Computed values

Calculations on HI on Al-terminated theta-phase CuAl2(001) with a preadsorbed oxygen density of 13.7 × 10¹⁴ atoms/cm² (A = 1.46 nm²) with r2SCAN+rVV10//rev-vdW-DF2 (remark: the same calculation in rev-vdW-DF2 missed its lab check on clean surfaces; the surface itself rearranges; the layer rearranges into a lower form than its reference; an adsorbed state may be short-lived; the layer has a lower arrangement that the search missed; may include a further rebuilding of the surface; it binds differently on the clean surface) yield a weakening of adsorption relative to the clean surface (positive if weaker) of 0.29 eV.
With transition-state theory on r2SCAN+rVV10, we obtain for the reaction [C4H9S]* + AlCl3 → Cl* + [C4H9S]AlCl2 at a full inhibitor layer of butanethiol (bound by BuSH → C4H9S* + ½ H2; 5.7 per nm²) on bare Ru(0001) surface (supercell area 1.57 nm², p_gas = 10 Pa) (remark: not checked against measurements; from a constrained structure, not a true saddle; the top may be a constrained point on the way into the layer; with estimated vibrations) a kB T² d ln k/dT for the reaction from the adsorbed state at 250 °C of 1.92 eV, a log10 of the frequency factor for reaction of the adsorbed molecule in s⁻¹ at 250 °C of 13.5, a log10 of the rate constant from the adsorbed state in s⁻¹ at 250 °C of -5.0, a log10 of the reverse rate constant in s⁻¹ at 250 °C of 4.5 and a log10 of the reactive sticking coefficient at 250 °C of -17.7.
With DLPNO-CCSD(T)/CBS//B3LYP-D4 plus ωB97M-V/SMD solvation, we obtain for Si–O bond cleavage in Si(OSiH3)2(OH)-OH (a cluster model of SiO2) by HF2⁻ in aqueous solution (3 additional explicit water molecules, 1 M etchant, associative mechanism) (remark: this method missed its lab check; in ωB97M-V/SMD it lies below a neighboring minimum, so is no barrier from that side) a Gibbs energy ΔG of the Si–O bond-breaking transition state TS3 at 25 °C referenced to infinitely separated reactants of 30.8 kJ mol⁻¹.
With PBE0-D3(BJ)//ωB97X-D3(BJ), we obtain for the gas-phase dissociative electron attachment e⁻ + InMeEt → InMe⁻ + C2H5 (remark: not checked against measurements) a 0 K thermochemical threshold energy of 0.66 eV.
With harmonic transition-state theory on RPBE//rev-vdW-DF2, we obtain for the formation of AlCl2* and N(CH3)2* from Al(N(CH3)2)Cl2* on the Al-terminated γ-TiAl(110) slab a log10 k_fwd (s⁻¹) at 200 °C of 4.4, a log10 k_fwd (s⁻¹) at 300 °C of 6.0, a log10 k_fwd (s⁻¹) at 400 °C of 7.1, a log10 of the reverse reaction rate per site in s⁻¹ at unit coverages and 300 °C of 8.1 and a common logarithm of the reaction probability per molecule striking the surface from the gas at 300 °C of -1.2.
With r2SCAN ΔSCF, we obtain for the Bi(Si)-Ge(Si) complex in c-Si (charge +1, atom: Si with 3 Si at 2.34 Å and 1 Bi at 2.62 Å, 2.6 Å from the defect) (remark: such values missed their lab check; one k-point can split like atoms by about 0.3 eV; the frozen core may make Si's shifts 10 to 20% too large) a Si 2p core-level binding energy shift from the defect-free crystal of 0.49 eV, a Si 2p BE shift due to initial-state effects, relative to the perfect lattice of 0.58 eV and a core-hole screening component of the silicon 2p XPS chemical shift vs. the defect-free crystal of -0.09 eV.
Calculations on O vacancy with added Cl near the amorphous HfO2/amorphous In2O3 interface (in the amorphous In2O3, 2.4 Å away from interface 1) with TASK (remark: one site in one model; a metastable level in HSE06; the glass itself may hold the carrier; includes a wider rearrangement of the stack; the same calculation in HSE06 missed its lab check) yield a (+3/+2) charge transition level above the VBM of amorphous In2O3 of 0.56 eV.
Calculations on gaseous Co(tmeda)ClI (tmeda: tetramethylethylenediamine) with ωB97X-D3(BJ) yield a μ_tot of 9.30 D.
With transition-state theory on optB88-vdW//r2SCAN+rVV10, we obtain for the reaction Ru(EtCp)2 → C14H17Ru* + H* (by C-H scission; Ru(EtCp)2 = bis(ethylcyclopentadienyl)ruthenium) at a full inhibitor layer of 2,2,6,6-tetramethyl-3,5-heptanedione (enol) (bound by Hthd → C11H19O2* + ½ H2; 1.3 per nm²), less one molecule per cell, on bare Cu(111) surface (supercell area 1.48 nm², p_gas = 10 Pa) (remark: not checked against measurements; an unconfirmed saddle; no path to this product was searched; the inhibitors move aside, over an unknown barrier; with estimated vibrations) a log10 of the reverse rate constant in s⁻¹ at 250 °C of 1.7.
Calculations on hydroxylated monoclinic HfO2(001), with 7.6 bridging OH per nm², after replacing 5.7 OH per nm² by F (1.05 nm² cell) with r2SCAN+rVV10 (remark: from a provisional projection) yield a mean ICOHP per F–Hf bond, added F with 2 Hf neighbours of -3.99 eV and an ICOBI bond index of the F–Hf bonds, averaged over added F with Hf coordination number 2 of 0.40.
With r2SCAN+rVV10, we obtain for layered hexagonal AlN (layers constrained to be planar) with 8.33% of all cations replaced by In, exclusively in alternate basal planes (unstrained Al44In4N48 supercell) (remark: not checked against measurements) an E − Ewz of 281.3 meV per formula unit.
Calculations on cation-deficient wurtzite Zn0.67Mg0.33O with 4.17% of cation sites vacant to compensate Y on 8.33% of cation sites (fully relaxed Zn26Mg16Y4O48 supercell, one special quasi-random structure) with DFT-LDA (remark: not checked against measurements) yield an a lattice parameter of 3.232 Å and a c-axis lattice parameter of 5.118 Å.